Computed values

[RPBE] S diffusion along the Σ5(310)[001] symmetric tilt GB in bcc Mo (remark: the same calculation in r2SCAN missed its lab check): activation energy including any defect formation (along [001]) = 1.17 eV, activation energy including any defect formation (along [1-30]) = 1.17 eV, activation energy in the easiest direction minus the bulk's = -1.58 eV, activation energy in the easiest direction minus the bulk's, plus the segregation energy = -3.58 eV
[DFT (PBEsol)] Zn diffusion along the (11-24)[1-100] symmetric tilt grain boundary in hcp Ru (remark: the same calculation in r2SCAN missed its lab check): activation energy including any defect formation (along [1-100]) = 3.00 eV, activation energy including any defect formation (along [22-4-3]) = 2.66 eV, activation energy in the easiest direction minus the bulk's = -2.33 eV, activation energy in the easiest direction minus the bulk's, plus the segregation energy = -3.08 eV
[r2SCAN meta-GGA] interfacial diffusion of N at the Rh(111)/β-Si3N4(0001) coincidence interface, 25:3 coincidence cell, rotation angle 30°, Si3N4 strained by 2% and 2% (remark: this method missed its lab check; an idealized interface): activation energy including any defect formation (along [-101]) = 1.52 eV, activation energy including any defect formation (along [1-21]) = 1.52 eV, activation energy in the easiest direction minus the bulk's = 0.28 eV, activation energy in the easiest direction minus the bulk's, plus the segregation energy = -1.16 eV
[DFT (PBEsol)] interphase-boundary diffusion of Al along the coincidence-matched Cu(111)/W(110) interface, 10:8 surface unit cells, twist angle 5.3°, in-plane strain in W of -0.3% and -2.3% (remark: the same calculation in r2SCAN missed its lab check; an idealized interface): activation energy including any defect formation (along [-101]) = 1.94 eV, activation energy including any defect formation (along [1-21]) = 1.85 eV, activation energy in the easiest direction minus the bulk's = -0.13 eV, activation energy in the easiest direction minus the bulk's, plus the segregation energy = -0.26 eV